Computed values

When titanium incorporated on the aluminum sublattice (Ti_Al) in cubic Al8 As7 Sb1 (#216) (ordered alloy, 16e, As×4 at 2.48 Å on average) is calculated with DD-RSH-CAM (remark: this method missed its lab check on levels), the E_ZPL (hole capture, initial charge -1) is 1.31 eV, the lattice relaxation energy for hole capture by the -1 charge state is 0.15 eV, the mean phonon energy of the q → q + 1 hole-capture transition with q = -1 is 37 meV, the lower-bound Huang-Rhys factor for capture of a hole by the defect with charge -1 is 4.1, the classical barrier for nonradiative hole capture in charge state -1 is 2.20 eV and the emission maximum assuming radiative hole capture by a center of charge -1 is 1.15 eV.

When lithium incorporated on the silicon sublattice (Li_Si) in orthorhombic C1 N4 Si2 (#41) is calculated with DD-RSH-CAM, the zero-phonon line for electron capture in charge state -2 is 3.90 eV, the reorganization energy for electron capture by the q = -2 defect is 0.82 eV, the mean phonon energy of the q → q − 1 electron-capture transition with q = -2 is 115 meV, the Huang–Rhys factor (lower bound) for electron capture in the -2 charge state is 7.1, the classical barrier for electron capture by multiphonon emission at a center of charge -2 is 2.92 eV and the luminescence peak if a centre of charge -2 captures an electron radiatively is 3.09 eV.

When tantalum incorporated on the magnesium sublattice (Ta_Mg) in tetragonal Mg1 Se2 Zn1 (#115) (ordered phase of the alloy) is calculated with DD-RSH-CAM, the zero-phonon line for electron capture in charge state +2 is 2.24 eV, the reorganization energy for electron capture by the q = +2 defect is 0.38 eV, the mean phonon energy of the q → q − 1 electron-capture transition with q = +2 is 28 meV, the Huang–Rhys factor (lower bound) for electron capture in the +2 charge state is 13.5, the classical barrier for electron capture by multiphonon emission at a center of charge +2 is 2.31 eV and the luminescence peak if a centre of charge +2 captures an electron radiatively is 1.86 eV.